Simulation summary

r2SCAN+rVV10 predicts that the band of the O-H stretch of weakly hydrogen-bonded OH bonded to Si (the higher in wavenumber of 2 such; 2 modes per cell) at the reacting site before the step O-H* + SiMe3(OMe) → O-SiMe2(OMe)* + CH4 on α-cristobalite SiO2(101) with 4.9 single silanols per nm² (1.6 nm² cell) has a mean length of the stretching bonds of 0.964 Å, a Cartesian force constant between the bond's two atoms (along the bond) of 48.9 eV/Å² and a hydrogen-bond length from H to O of 2.55 Å.